Crystal; Space group; System; Functional; Density of states N(E) averaged over approximately EF ± 0.2 eV [states/eV per atom]
PtAl3 (110); Pnma; 7.6 Å thin film; HSE12s; 0.304